r²SCAN+rVV10 run on PuCa4Se5 [#139] finished: mean Bader charge on calcium atoms = 1.49 e, mean Bader charge on plutonium atoms = 1.44 e, mean Bader charge on selenium atoms = -1.48 e
DFT-r2SCAN run on YPTe [#62] finished: cell volume per atom = 24.2 Å3/atom
DFT-r2SCAN run on Al2Y5As [#140] finished: unscreened Drude plasma energy = 1.96 eV, smallest eigenvalue of the unscreened plasma frequency tensor = 1.84 eV, lowest plasmon frequency = 13.83 eV, plasmonic quality factor −ε1/ε2 at 633 nm = 0.19, solar absorptance at zero transmittance = 48 %, visible light transmittance of a 10 nm film = 34 %
r²SCAN+rVV10 run on LiBrCl4 [#2] finished: mh* (DOS) = 10 m₀, effective valence band density of states (300 K) = 8.4e+20 per cm³, E(VB) − E(VB−1) = 0.01 eV